Computed values

Compound	Symmetry	System	Method	Remark	Result
N dopant at the O site of amorphous Ga-Zn-O with cation ratio Ga:Zn = 1:1	-	site: O, original bonds: O–Ga 1.80 Å, O–Ga 1.83 Å, O–Zn 1.95 Å	DFT (r2SCAN)	a learned potential made the glass; not checked against measurements, and a related check on crystals missed; a single hole may be bound too weakly; one site in one model	effective two-electron correlation energy (U_eff) 0.82 eV
amorphous ternary oxide containing indium and gallium in a mole ratio of 1 to 5	-	Ga atom (neighbours O at 1.91, 1.92, 2.02, 2.09 and 2.25 Å; H at 1.66 Å; nearest metal Ga at 3.02 Å; 1.66 Å from the defect) at interstitial H (charge -1; as H on metal; nearest metals Ga at 1.7 Å, In at 2.3 Å, Ga at 2.5 Å, In at 2.8 Å and In at 3.1 Å)	LAK on r2SCAN geometries	such values missed their lab check; a learned potential made the glass; usually not the lowest form at this charge	C_Q(⁷¹Ga) 30.4 MHz; quadrupolar asymmetry parameter ηQ 0.60
InGaZnO4	P2/m	vacancy of Ga next to interstitial H, Ga and Zn ordered in rows, charge -1, spin 1/2, about C1 symmetry, nucleus: Zn with 4 O at 1.91 to 2.00 Å, 2.3 Å from the atom with the most spin	DD-PBE0 on HSE06 geometries	this charge is never the stable one	CQ(⁶⁷Zn) -14.4 MHz; local spin population from Voronoi analysis 0.018 electrons
WO₃ (tungstic oxide)	P2₁/c, monoclinic	antimony substitutional on tungsten	hybrid DFT (HSE06)	the host's gap is unsure; not checked against measurements	(−/2−) charge transition level above the VBM 2.79 eV; (−/2−) charge transition level below the CBM 0.32 eV